At the optB88-vdW//r2SCAN+rVV10 level, the reaction Ru(EtCp)(NC4H4) → C11H12NRu* + H* (by C-H scission; Ru(EtCp)(NC4H4) = (ethylcyclopentadienyl)(pyrrolyl)ruthenium) on bare Ru(0001) (1.01 nm² cell) (remark: not checked against measurements) shows a reaction energy (from the separated reactants to the adsorbed products) of -3.49 eV.
According to RPBE//r2SCAN+rVV10, the reaction N-SiH2(NEt2)* + N → N-SiH2(NEtCHMe)* + NH (hydrogen abstraction by a radical; following N-H* + SiH2(NEt2)2 → N-SiH2(NEt2)* + HNEt2; the grafted Si is bonded to one NH of the surface) on β-Si3N4(0001) slab with 6.0 NH2 and 6.0 NH surface sites per nm² (1.50 nm² supercell) (remark: not checked against measurements) has a reaction energy (from the separated reactants to the separated products) of 0.10 eV, a reaction energy (from the separated reactants to the adsorbed products, before desorption) of 0.03 eV and a desorption energy of the gaseous product of 0.06 eV.